Computed values

[r2SCAN+rVV10 with HSE06 band edges] CaSnO3 (001) (Pnma)/CuInSe2 (110) (I-42d) heterojunction: valence band discontinuity ΔEv (positive if higher in CaSnO3) = -2.82 eV, conduction band discontinuity ΔEc (positive if higher in CaSnO3) = 0.651 eV
[DFT-r2SCAN] Ca4OSe3 (Pmn21): volumetric mass density = 3.08 g/cm^3, formation energy ΔEcp relative to the most competing phases = 222 meV per atom, crystal binding energy relative to isolated atoms = 4.67 eV per atom
[HSE06+SOC] Al0.4375Ga0.5625As0.0625Sb0.9375/GaSb heterostructure grown on GaSb(001): conduction band discontinuity ΔEc (positive if higher in GaSb) = -0.295 eV, valence band discontinuity ΔEv (positive if higher in Al0.4375Ga0.5625As0.0625Sb0.9375) = -0.225 eV, calculated Eg(Al0.4375Ga0.5625As0.0625Sb0.9375) = 1.11 eV, calculated Eg(GaSb) = 0.589 eV
[DFT-r2SCAN] (0 0 1) Dion–Jacobson layered perovskite RbLaNb2O7 surface (P4/mmm): ionisation energy = 4.41 eV
[DFT-r2SCAN] Ga/SiGe (110) interface: energy per unit interface area = 0.810 J m-2
[DFT-r2SCAN] Ba3Ta4O12 (Im-3m): bulk modulus K = 204 GPa
[r2SCAN+rVV10 with HSE06 band edges] Fm-3m PbSe(111) on I4/mmm Bi2O2Se(103): valence band discontinuity ΔEv (positive if higher in PbSe) = 1.64 eV, conduction band discontinuity ΔEc (positive if higher in PbSe) = 1.01 eV
[DFT-r2SCAN] GaLa/amorphous HfO2 stack (remark: a learned potential made the glass): electrode work function (WF) after interface cleavage = 2.62 eV, work of separation with slabs frozen at the interface geometry = 2.58 J m-2
[r2SCAN+rVV10] bilayer CrSBr: ideal work of separation = 0.236 J m-2, interlayer shear stiffness = 22.9 GPa/nm, interlayer gap measured between outermost atom centers = 2.41 angstrom
[HSE06+SOC] In0.5625Al0.25Ga0.1875As0.25P0.75/In0.5625Al0.25Ga0.1875As heterostructure grown on InP(001): conduction band discontinuity ΔEc (positive if higher in In0.5625Al0.25Ga0.1875As) = -0.336 eV, valence band discontinuity ΔEv (positive if higher in In0.5625Al0.25Ga0.1875As0.25P0.75) = -0.202 eV, calculated Eg(In0.5625Al0.25Ga0.1875As0.25P0.75) = 1.52 eV, calculated Eg(In0.5625Al0.25Ga0.1875As) = 0.981 eV
[DFT-r2SCAN] Fe3Cd/amorphous ZrO2 stack (remark: a learned potential made the glass; this method failed a lab check: effective work function on HfO₂): effective workfunction Φ_eff = 3.92 eV
[r2SCAN+rVV10] NiSb (10-10) (P63/mmc)/ZnGeN2 (010) (Pna21) junction (remark: this method failed a lab check: work of separation): work of separation W_sep = 0.978 J m-2
[r2SCAN+rVV10] MoO2 (10-1) (P21/c)/KErS2 (10-14) (R-3m) junction (remark: this method failed a lab check: work of separation): work of separation W_sep = 0.783 J m-2
[r2SCAN+rVV10] BaS (100) (Fm-3m)/Ba5Sb4 (100) (Cmce) junction, lattice match 2: work of separation W_sep = 0.452 J m-2, shortest interfacial contact distance = 3.26 angstrom, interfacial dipole = -1.44 eV
[r2SCAN+rVV10 with HSE06 band edges] HfO2 (101) (tetragonal zirconia structure) covered by Cu3Au (111): n-type SBH = 2.36 eV
[r2SCAN+rVV10] In2O3 (100) (Ia-3)/SiO2 (001) (P41212) junction, lattice match 2: work of separation W_sep = 1.84 J m-2, shortest interfacial contact distance = 1.62 angstrom, interfacial dipole = -2.46 eV
[r2SCAN+rVV10 with HSE06 band edges] Hf5Te4 (100) (I4/m)/ZrO2 (100) (Pca21) interface (remark: this method failed a lab check: a barrier's change between two metals on one substrate): n-type SBH = 1.16 eV, p-type SBH = 4.34 eV
[r2SCAN+rVV10 with HSE06 band edges] Bi (01-12)/single-layer HfSe2 (remark: this method failed a lab check: a barrier's change between two contacts, against spectra): n-type SBH = 0.232 eV, p-type SBH = 0.904 eV
[DFT-r2SCAN] Mo3Te4 (R-3): rigidity modulus = 15 GPa, Young modulus = 39 GPa
[HSE06 with r2SCAN's spin-orbit shift] MgBr2 on HfS2: calculated Eg(HfS2) = 2.01 eV, calculated Eg(MgBr2) = 5.90 eV
[r2SCAN+rVV10] Al (100) (Fm-3m)/CrSi2 (10-10) (P6222) junction: shortest interfacial contact distance = 2.43 angstrom
[r2SCAN+rVV10] PdCu3 (100) (Pm-3m)/LaCuO2 (01-12) (R-3m) junction (remark: this method failed a lab check: work of separation): work of separation W_sep = 1.31 J m-2
[r2SCAN+rVV10] Ni2Ge (001) (Pnma)/BaO (100) (Fm-3m) junction (remark: this method failed a lab check: work of separation): work of separation W_sep = 1.56 J m-2
[DFT-r2SCAN] W3Ir/amorphous Al2O3 stack (remark: a learned potential made the glass): electrode work function (WF) after interface cleavage = 4.51 eV, work of separation with slabs frozen at the interface geometry = 2.55 J m-2
[DFT-r2SCAN] Mg/InAlAs2 (110) interface: energy per unit interface area = -0.591 J m-2
[r2SCAN+rVV10 with HSE06 band edges] LaCuO2 (11-20) (R-3m)/CdS (10-10) (P63mc) heterojunction: valence band discontinuity ΔEv (positive if higher in LaCuO2) = -0.0255 eV, conduction band discontinuity ΔEc (positive if higher in LaCuO2) = 1.60 eV
[DFT-r2SCAN] Mo2CuAl5 (P4/mmm): rigidity modulus = 111 GPa, Young modulus = 270 GPa
[DFT-r2SCAN] Al3Pt on amorphous Al2O3 (remark: a learned potential made the glass; this method failed a lab check: effective work function on HfO₂): effective workfunction Φ_eff = 3.68 eV
[r2SCAN+rVV10] Pnma SrCaSn(001) on R-3c CaCO3(10-14): work of separation W_sep = 0.759 J m-2, shortest interfacial contact distance = 2.48 angstrom, interfacial dipole = 1.12 eV
[r2SCAN+rVV10] RuAl (110)/single-layer ZrNCl: unrelaxed interfacial cleavage energy = 0.370 J m-2, interlayer spacing at the contact = 3.11 angstrom, contact work function = 4.83 eV, E_vac(with sheet) − E_vac(without sheet) = -0.106 eV
[r2SCAN+rVV10 with HSE06 band edges] WS2/CdPSe3 heterobilayer (remark: this method failed a lab check: barrier for holes): valence band discontinuity ΔEv (positive if higher in CdPSe3) = -0.384 eV
[r2SCAN+rVV10 with HSE06 band edges] LaB6 (111) (Pm-3m)/InSiTe3 (0001) (P-31m) interface (remark: this method failed a lab check: a barrier's change between two metals on one substrate): n-type SBH = 0.112 eV, p-type SBH = 0.761 eV